Calculated properties

* ordered Ga0.5Al0.5As0.5Sb0.5 [No. 156], +1% uniaxial strain along [1-100]: GGA-PBE lattice constant a 4.257 Å, lattice constant c 20.70 Å, density 4.531 g/cm³, mean distance to the nearest neighbour 2.558 Å, shortest distance from Al to its first shell of neighbours 2.491 Å, longest distance from Al to its first shell of neighbours 2.691 Å